SiSe<sub>2</sub> (P2<sub>1</sub>/c, #14) was studied in r2SCAN+rVV10 and r2SCAN, where its band center of the strongest IR absorption equals 380 cm⁻¹, its maximum IR mode intensity equals 354 km/mol, its total IR intensity equals 795 km/mol and its ω<sub>LO</sub>,max equals 486 cm⁻¹.